optB88-vdW on rev-vdW-DF2 geometries gives an ordered monolayer of the amine C10H6F17N (R-NH2 → RNH2*, R = 1H,1H,2H,2H-perfluorodecyl) on bare tetragonal SrTiO3(001), TiO2-ended (1.65 molecules per nm², 1 per cell) (remark: this kind of calculation missed its lab check; such changes were mostly too negative) a change in work function on coating (the step in the vacuum level, with no band bending) of -1.06 eV.
rev-vdW-DF2 gives an ordered monolayer of the sulfonic acid C6H6O3S (R-SO3H → RSO3* + H*, R = phenyl, H* on a surface anion) on bare (001) surface of the monoclinic polymorph of ZrO2 (2.48 molecules per nm², 2 per cell) (remark: this kind of calculation missed its lab check; such changes were mostly too negative; the surface may rebuild to a lower form; includes a rearrangement of the surface) a change in work function on coating (the step in the vacuum level, with no band bending) of -0.96 eV.
optB88-vdW on rev-vdW-DF2 geometries gives an ordered monolayer of the carboxylic acid C8H8O2 (R-COOH → RCOO* + ½ H2, R = benzyl) on bare Ir(111) (3.93 molecules per nm², 2 per cell) (remark: this kind of calculation missed its lab check; such changes were mostly too negative; noisy by about 0.05 eV) a change in work function on coating of -1.77 eV.
BEEF-vdW on rev-vdW-DF2 geometries predicts that an ordered monolayer of the phosphonic acid C11H26NO3P (R-PO(OH)2 → RPO3H* + ½ H2, R = 11-aminoundecyl) on bare Mo(110) substrate (4.09 molecules per nm², 2 per cell) (remark: this kind of calculation missed its lab check; such changes were mostly too negative) has a change in work function on coating of -2.75 eV.
rev-vdW-DF2 gives an ordered monolayer of the alcohol C10H5F17O (R-OH → RO* + H*, R = 1H,1H,2H,2H-perfluorodecyl, H* on a surface anion) on bare (10-10) surface of AlN (2.59 molecules per nm², 2 per cell) (remark: this kind of calculation missed its lab check; such changes were mostly too negative) a change in work function on coating (the step in the vacuum level, with no band bending) of -0.65 eV.
r²SCAN+rVV10 on rev-vdW-DF2 geometries gives an ordered monolayer of the carboxylic acid C8H8O2 (R-COOH → RCOO* + H*, R = benzyl, H* on a surface anion) on bare wurtzite ZnO(10-10) (2.98 molecules per nm², 1 per cell) (remark: this kind of calculation missed its lab check; such changes were mostly too negative) a change in work function on coating (the step in the vacuum level, with no band bending) of -0.78 eV.
optB88-vdW on rev-vdW-DF2 geometries predicts that an ordered monolayer of the carboxylic acid C13H26O2 (R-COOH → RCOO* + H*, R = dodecyl, H* on a surface anion) on clean rutile SnO2(110) slab (3.11 molecules per nm², 2 per cell) (remark: this kind of calculation missed its lab check; sensitive to the slab's thickness; such changes were mostly too negative) has a change in work function on coating (the step in the vacuum level, with no band bending) of -1.74 eV.
r²SCAN+rVV10 on rev-vdW-DF2 geometries predicts that an ordered monolayer of C6H6O (R-OH → RO* + H*, R = phenyl, H* on a surface anion) on bare (101) surface of anatase TiO2 (3.45 molecules per nm², 2 per cell) (remark: this kind of calculation missed its lab check; such changes were mostly too negative) has a change in work function on coating (the step in the vacuum level, with no band bending) of -1.08 eV.